First-principles data

We ran HSE06 hybrid DFT on Li2CdGeS3Te (space group Cm) and found that its formation energy is -0.84 eV/atom.
When Sr₄Sb₂Se (space group I4/mmm) is calculated with HSE06 hybrid DFT, the formation energy is -1.30 eV/atom.